HSE06 predicts that Ta4Pd3Au (space group Pm) (-0.5% biaxial strain in the (100) plane) has a volume per atom of 16.6 A^3/atom.
MACE-MPA-0 (machine-learned potential) predicts that Sc3Sb2Te (space group P6_3/mmc) (+2% uniaxial strain along [1-100]) has a volume per atom of 25.9 A^3/atom.
r²SCAN+D3(BJ) gives SiGeSb2Se6 (space group R-3) (R-3 order with 0% unlike pairs) a volume per atom of 26.5 A^3/atom.
SevenNet-l3i5 (machine-learned potential) predicts that Mn2NiMoO6 (space group R3) has a volume per atom of 11.4 A^3/atom.
r²SCAN+D3(BJ) predicts that H2TeAsF5 (space group P2_1) (remark: doubtful: the cells may differ in a second way, such as a distortion that only some of them made, so their differences needn't come from the stated change) has a volume per atom of 15.6 A^3/atom.
PBEsol gives Y2Rh6Al3B (space group P-6m2) a volume per atom of 15.7 A^3/atom.
PBEsol gives Sc2Fe2CSn2 (space group C2/m) (spins ferromagnetic) a volume per atom of 16.1 A^3/atom.
BEEF-vdW gives BaRu2Ge2 (space group Fddd) (at 3 GPa) a volume per atom of 21.5 A^3/atom.
MACE-MPA-0 (machine-learned potential) gives Cd4PbTe5 (space group R-3m) (at 1.5 GPa) a volume per atom of 29.2 A^3/atom.
r²SCAN gives Hf3RuRh2 (space group P4/mmm) (at 4 GPa) a volume per atom of 16.7 A^3/atom.
rVV10 gives In3Se4 (space group R-3m) a volume per atom of 26.5 A^3/atom.
HSE06+D3 predicts that CGa4I6O (space group R3m) (at 1 GPa) has a volume per atom of 33.2 A^3/atom.